{"formula": "calcium metavanadate", "sg": "C2/m", "xc": "DD-r2SCANH", "calculated band gap [eV]": 5.54}
{"formula": "two-layer pseudowollastonite (monocalcium silicate)", "xc": "HSE06", "calculated band gap [eV]": 6.52}
{"formula": "Tc5Si3", "sg": "I4/mcm", "xc": "r2SCAN", "calculated band gap [eV]": 0.00}
{"formula": "Mg2P2Se6", "sg": "P-31m", "xc": "HSE06", "calculated band gap [eV]": 2.78}
{"formula": "GeIBr", "sg": "Pnma", "xc": "r2SCAN", "calculated band gap [eV]": 2.35}
{"formula": "SnCl3F", "sg": "C2221", "xc": "HSE06", "calculated band gap [eV]": 4.58}
{"formula": "KClF", "sg": "I4/mmm", "xc": "r2SCAN+rVV10", "calculated band gap [eV]": 3.14}
{"formula": "CaTeO3", "sg": "Pnma", "xc": "HSE06", "calculated band gap [eV]": 4.76}
{"formula": "ScNb2B4C", "sg": "R-3m", "xc": "r2SCAN", "calculated band gap [eV]": 0.00}
{"formula": "Li2InSn", "sg": "F-43m", "xc": "r2SCAN", "calculated band gap [eV]": 0.00}
{"formula": "LuAlF6", "sg": "P312", "xc": "HSE06", "calculated band gap [eV]": 9.97}
{"formula": "ZrBi", "sg": "Pm-3m", "xc": "r2SCAN+rVV10", "calculated band gap [eV]": 0.00}
{"formula": "HBTeO4", "sg": "P1", "xc": "HSE06", "calculated band gap [eV]": 5.13}
{"formula": "KNa2Nb2O4", "sg": "R-3m", "xc": "PBEsol", "calculated band gap [eV]": 0.00}
{"formula": "InGaHfS5", "sg": "P-3m1", "xc": "HSE06", "calculated band gap [eV]": 1.47}
{"formula": "WI4F2", "sg": "C2/m", "xc": "HSE06", "calculated band gap [eV]": 0.31}
{"formula": "CuZn2GaTe4", "sg": "I-4", "xc": "HSE06", "calculated band gap [eV]": 1.46}
{"formula": "ScTiGe", "sg": "P4/nmm", "xc": "r2SCAN", "calculated band gap [eV]": 0.00}
{"formula": "KPd2O3", "sg": "R-3m", "xc": "HSE06", "calculated band gap [eV]": 1.83}
{"formula": "GaSCl", "sg": "Pnnm", "xc": "HSE06", "calculated band gap [eV]": 4.33}
{"formula": "Zr2GeWN6", "sg": "R3", "xc": "TASK", "calculated band gap [eV]": 2.47}
{"formula": "Ge2(OH)3F", "sg": "P31m", "xc": "DD-r2SCANH with spin-orbit coupling", "calculated band gap [eV]": 5.35}
{"formula": "Ba2Cu2HfSe5", "sg": "C2/m", "xc": "HSE06", "calculated band gap [eV]": 0.75}
{"formula": "SrReCdH7", "sg": "Imm2", "xc": "r2SCAN", "calculated band gap [eV]": 2.00}
{"formula": "sodium yttrium oxide", "sg": "P63/mmc", "xc": "HSE06", "calculated band gap [eV]": 5.52}
{"formula": "NaTl4ScO4", "sg": "I-4", "xc": "r2SCAN", "calculated band gap [eV]": 2.45}
{"formula": "Bi(IO3)2Cl", "sg": "P3", "xc": "HSE06", "calculated band gap [eV]": 3.96}
{"formula": "BaIn2Se", "sg": "P4/mmm", "xc": "r2SCAN+rVV10", "calculated band gap [eV]": 0.00}
{"formula": "hafnium oxysulfide", "sg": "P213", "xc": "HSE06", "calculated band gap [eV]": 3.99}
{"formula": "diboron trioxide", "sg": "R3", "experiment": "B2O3 (amorphous): optical gap = 7.2 eV", "xc": "DD-r2SCANH", "calculated band gap [eV]": 11.23}
{"formula": "KGe5As5P2", "sg": "P21/c", "xc": "r2SCAN+rVV10", "calculated band gap [eV]": 1.18}
{"formula": "K2NbO3(OH)", "sg": "P21", "xc": "HSE06", "calculated band gap [eV]": 3.35}